Computed values

Within revPBE, the (100) surface plane of TiNbO4 (titanium niobium oxide) (space group I-4m2) (5.9 Å thick) is found to have a DOS near E_F (about ±0.2 eV) of 0.329 states/eV per atom, a spin polarization near the Fermi level of 21.02 % and a maximum spin magnetic moment on a single atom of 0.179 μB. Within LDA, the (11-20) surface of In2Ga2As3Sb (space group R3m) (10.6 Å film) (remark: doubtful: it includes the strain energy of another functional's geometry) is found to have a specific surface energy of 0.63 J m⁻².